Simulation summary

crystal, symmetry, case, functional, remark, result
monoclinic S7 Se1 Sn2 Zr2, "Pm, monoclinic", "two-dimensional structure, 2L", vdW-DF2, doubtful: the gap is so narrow that the bands may be inverted, hole mass (harmonic mean over directions) 0.418 m_e
rhombohedral Mg2 S1 Se4 Zn3, "R3m, rhombohedral", -, r2SCAN meta-GGA, -, hole mass (harmonic mean over directions) 0.436 m_e
tetragonal Ge1 Li2 Ra1 Se4, "I-42m, tetragonal", -, LAK, -, hole mass (harmonic mean over directions) 0.892 m_e
LaY5N6, C2/m, -, r²SCAN+rVV10, -, hole mass (harmonic mean over directions) 0.420 m_e
Ge2SnF8, C2/m, "sheet, 3 layers", rVV10, -, hole mass (harmonic mean over directions) 2.095 m_e
monoclinic Bi2 Ge2 S2 Te3, "Cm, monoclinic", -, rev-vdW-DF2, -, hole mass (harmonic mean over directions) 0.413 m_e
tetragonal Br5 Cs2 Mo1 O1, "I4mm, tetragonal", -, DFT (PBEsol), -, hole mass (harmonic mean over directions) 2.116 m_e; largest spin moment on one atom 0.435 μB
cubic Co4 Ge3 Mn4 Sn1 Ti4, "P-43m, cubic", -, r²SCAN+rVV10, -, hole mass (harmonic mean over directions) 0.413 m_e; energy of mixing from TiMnCoGe and TiMnCoSn in the F-43m structure 16.42 meV/atom
tetragonal Bi1 Ga1 Hf1 Pt2 Zr1, "I-4, tetragonal", -, DFT (PBEsol), -, hole mass (harmonic mean over directions) 0.429 m_e; energy of mixing from Zr2Pt2GaBi and Hf2Pt2GaBi in the I-42d structure -0.454 meV/atom
monoclinic Cd8 O16 Ti3 Zr1, "P2, monoclinic", -, DFT (PBEsol), -, hole mass (harmonic mean over directions) 1.518 m_e; median energy of the optical transitions 5.865 eV; energy of mixing from Cd2TiO4 and Cd2ZrO4 in the P4322 structure 3.152 meV/atom
tetragonal ordered AlP0.4Sb0.6, "I-4m2, tetragonal", -, r²SCAN+rVV10+SOC, -, hole mass (harmonic mean over directions) 0.234 m_e
rhombohedral Sc2 Se3, "R-3m, rhombohedral", -, r²SCAN+rVV10, -, hole mass (harmonic mean over directions) 0.724 m_e
triclinic Bi1 Cl4 Se2, "P-1, triclinic", -, r²SCAN+D3(BJ), -, hole mass (harmonic mean over directions) 1.162 m_e
monoclinic Ge2 I6 Mg1, "C2/m, monoclinic", -, MS0, -, hole mass (harmonic mean over directions) 0.921 m_e
rhombohedral Cs1 O2 Tl1, "R-3m, rhombohedral", -, MVS, doubtful, hole mass (harmonic mean over directions) 1.218 m_e
orthorhombic Be4 Cd1 S2 Te6 Zn3, "Fmm2, orthorhombic", -, r2SCAN meta-GGA, -, hole mass (harmonic mean over directions) 0.325 m_e; energy of mixing from Be2Cd2STe3 and Be2Zn2STe3 in the Pmm2 structure 6.647 meV/atom
tetragonal S1 Se1 Te2 Zn4, "I-42m, tetragonal", -, DFT (PBEsol), -, hole mass (harmonic mean over directions) 0.211 m_e; shear modulus (Hill average) 26.99 GPa; Young's modulus (Hill average) 70.32 GPa; elastic constant C11 82.95 GPa; elastic constant C12 48.16 GPa; elastic constant C13 47.67 GPa
MgCdTeSe, Cc, -, DFT (PBEsol), -, hole mass (harmonic mean over directions) 0.304 m_e; shear modulus (Hill average) 13.78 GPa; Young's modulus (Hill average) 37.38 GPa; highest zone-centre vibration of the computed cell 281.8 cm⁻¹; energy of mixing from MgCdSe2 and MgCdTe2 in the I-42d structure 7.122 meV/atom; Poisson's ratio (Hill average) 0.357
rhombohedral Al3 In1 P2 Sb2, "R3m, rhombohedral", -, DFT (PBEsol), -, hole mass (harmonic mean over directions) 0.211 m_e; shear modulus (Hill average) 32.13 GPa; Young's modulus (Hill average) 82.26 GPa; elastic constant C11 110.7 GPa; elastic constant C12 39.99 GPa
triclinic Ba1 Sn2 Te3, "P-1, triclinic", -, DFT-LDA, doubtful, hole mass (harmonic mean over directions) 0.162 m_e
monoclinic S2 Sb4 Se1 Te3, "Cm, monoclinic", -, DFT-LDA, -, hole mass (harmonic mean over directions) 0.202 m_e
cubic Ni1 O6 Sr2 U1, "Fm-3m, cubic", -, HSE06 hybrid DFT, doubtful, hole mass (harmonic mean over directions) 1.179 m_e; shear modulus (Hill average) 55.27 GPa; Young's modulus (Hill average) 145.6 GPa; elastic constant C11 211.9 GPa; elastic constant C12 92.66 GPa; elastic constant C44 52.54 GPa
Ca4PBr5, C2/m, -, MGGAC, doubtful, hole mass (harmonic mean over directions) 1.032 m_e
triclinic S2 Sb6 Se4 Te3, "P-1, triclinic", -, rev-vdW-DF2, -, hole mass (harmonic mean over directions) 0.212 m_e